Simulation summary

| Crystal | Symmetry | Case | Functional | Remark | Substitution energy [eV] |
|---|---|---|---|---|---|
| rhombohedral sodium lutetium sulfide | R-3m | Na-site K (K<sub>Na</sub>), 1 out of 7 | PET-OMAD-S (machine-learned potential) | - | 0.1 |
| trigonal Ga<sub>3</sub>InSe<sub>4</sub> | P3m1 | In-site Sn (Sn<sub>In</sub>) (site 2 of 2), 1 out of 6 | PBE+D3(BJ) | - | 1.1 |
| B2 CoAl | Pm-3m | Mo substituting for Al, 1 in 16 | PET-OMat-S (machine-learned potential) | - | 1.9 |
| Ti2CN | P4/mmm | Sn substituting for Ti (next to 4 C and 2 N), 1 in 16 | DFT-PBE | - | 6.6 |
| orthorhombic AlGa<sub>3</sub>As<sub>4</sub> | Pmm2 | Al-site Zn (Zn<sub>Al</sub>), 1 out of 4 | DFT-PBEsol | doubtful | 0.9 |
| monoclinic Ti<sub>3</sub>HfSi<sub>4</sub> | Pm | Hf-site Sc (Sc<sub>Hf</sub>), 1 out of 4 | DFT-PBE | - | 0.1 |
| monoclinic Hf<sub>3</sub>ZrO<sub>8</sub> | P2/m | O-site F (F<sub>O</sub>) (site 3 of 4), 1 out of 16 | DFT-r2SCAN | - | 1.2 |
| monoclinic Ti<sub>2</sub>ZrHfSi<sub>8</sub> | Cm | Ti-site Nb (Nb<sub>Ti</sub>), 1 out of 4 | MACE-MPA-0 (machine-learned potential) | - | 0.4 |
| triclinic Mo<sub>4</sub>SrBa<sub>3</sub>O<sub>16</sub> | P1 | O-site N (N<sub>O</sub>) (site 16 of 16), 1 out of 32 | DFT-PBEsol | - | 5.2 |
| cubic MoTi | Pm-3m | Mo-site Ta (Ta<sub>Mo</sub>), 1 out of 16 | DFT-PBEsol | - | 0.3 |
| cubic LiPd<sub>3</sub> | Pm-3m | Li-site In (In<sub>Li</sub>), 1 out of 8 | revPBE | doubtful: it includes the strain energy of another functional's geometry | -0.4 |
| rhombohedral magnesium tin nitride | R3m | N-site O (O<sub>N</sub>) (next to 3 Mg and 1 Sn), 1 out of 14 | PBE+D3 | doubtful: it includes the strain energy of another functional's geometry | -3.2 |
| tetragonal Cu<sub>2</sub>BaAs<sub>2</sub> | I4/mmm | Cu-site Co (Co<sub>Cu</sub>), 1 out of 10 | PET-OMat-S (machine-learned potential) | - | -0.1 |
| orthorhombic Al<sub>2</sub>CuCo | Cmmm | Cu-site Ni (Ni<sub>Cu</sub>) (next to 6 Al and 4 Co), 1 out of 9 | PET-OMat-S (machine-learned potential) | - | -0.7 |
| trigonal SnSiGe<sub>2</sub> | P3m1 | Sn-site In (In<sub>Sn</sub>) (next to 4 Ge), 1 out of 8 | DFT-PBE | - | 0.2 |
| rhombohedral Pb<sub>2</sub>SeTe | R-3m | Pb-site Tl (Tl<sub>Pb</sub>), 1 out of 14 | BLYP | doubtful: it includes the strain energy of another functional's geometry | 0.9 |
| orthorhombic PtSnSe<sub>4</sub> | Imma | Pt-site Fe (Fe<sub>Pt</sub>), 1 out of 4 | MACE-MPA-0 (machine-learned potential) | - | 0.4 |
| 2H-lanthanum(II) bromide | - | La-site Ti (Ti<sub>La</sub>), 1 out of 8 | PET-OMat-S (machine-learned potential) | doubtful: it includes the strain energy of another functional's geometry | 2.5 |
| CoWP | Pnma | Mn substituting for Co, 1 in 8 | DFT-PBE | - | 0.0 |
| orthorhombic magnesium silicon nitride | - | Mg-site Cu (Cu<sub>Mg</sub>), 1 out of 8 | DFT-PBEsol | - | 3.7 |
| hexagonal manganese diboride | P6/mmm | Mn-site Fe (Fe<sub>Mn</sub>), 1 out of 8 | DFT-PBE | not the ground state | 0.7 |
| trigonal tin monocarbide | P3m1 | C-site O (O<sub>C</sub>) (site 1 of 3), 1 out of 12 | DFT-r2SCAN | - | -1.7 |
| monoclinic Sn<sub>2</sub>Hf<sub>2</sub>S<sub>7</sub>Te | Cm | Hf-site Sc (Sc<sub>Hf</sub>), 1 out of 4 | r2SCAN+rVV10 | doubtful: it includes the strain energy of another functional's geometry | 0.3 |
| monoclinic Al<sub>2</sub>GaIn<sub>2</sub>Sb<sub>5</sub> | Cm | In-site Sn (Sn<sub>In</sub>), 1 out of 6 | DFT-r2SCAN | - | 1.1 |
| rhombohedral Co<sub>3</sub>IrSi<sub>4</sub> | R3 | Ir-site Pt (Pt<sub>Ir</sub>), 1 out of 4 | DFT-PBEsol | - | 0.4 |
| monoclinic WTa | P2/m | Ta-site vanadium (next to 2 Ta and 6 W), 1 out of 16 | DFT-r2SCAN | - | 0.1 |
| cubic Mg<sub>3</sub>Ca | Fm-3m | Mg-site Au (Au<sub>Mg</sub>) (next to 8 Mg), 1 out of 24 | PET-OMAD-S (machine-learned potential) | - | -0.8 |
| germanium monophosphide | - | P-site Si (Si<sub>P</sub>) (site 1 of 3) in a sheet, 1 out of 18 | DFT (LDA) | doubtful | 1.5 |
| trigonal WSSe | P3m1 | S-site P (P<sub>S</sub>) (site 1 of 4), 1 out of 16 | PBE+D3(BJ) | - | 1.6 |
| ZrO2 | P42/nmc | N substituting for O, 1 in 16 | SevenNet-0 (machine-learned potential) | - | 5.1 |
| titanium mononitride | - | Ti-site Ta (Ta<sub>Ti</sub>), 1 out of 16 | PET-MAD-S 1.6 (machine-learned potential) | - | 1.7 |
| rhombohedral HgMgSe<sub>2</sub> | R3m | Se-site Br (Br<sub>Se</sub>) (next to 1 Hg and 3 Mg), 1 out of 14 | DFT-r2SCAN | - | 0.4 |